{"compound": "amorphous gallium zinc oxide with an atomic Ga:Zn ratio of 1:1", "system": "Zn atom (bonded to 3 O and 1 H; to 4 O without the defect; 1.78 Å from the defect) at an O vacancy holding one H (charge +1; as H on metal; the missing O was bonded to 2 Ga and 1 Zn; nearest metals Zn at 1.9 Å, Ga at 2.0 Å, Ga at 3.1 Å, Zn at 3.3 Å and Zn at 3.5 Å)", "method": "LAK on r²SCAN geometries", "remark": "such values missed their lab check; a learned potential made the glass", "⁶⁷Zn NQCC (C_Q) [MHz]": 17.1}
{"compound": "amorphous indium zinc oxide with an atomic In:Zn ratio of 1:2", "system": "Zn atom (bonded to 4 O; 3.80 Å from the defect) at an O vacancy holding one H (charge -1; as H on metal; the missing O was bonded to 3 Zn; nearest metals Zn at 1.7 Å, Zn at 1.7 Å, Zn at 2.8 Å, Zn at 3.1 Å and In at 3.1 Å)", "method": "LAK on r²SCAN geometries", "remark": "such values missed their lab check; a learned potential made the glass; it may ionize in a larger cell; metals trap two of the electrons, and in HSE06 such forms are almost never as stable as charge +1; includes a lasting rearrangement of the glass", "⁶⁷Zn NQCC (C_Q) [MHz]": -14.8}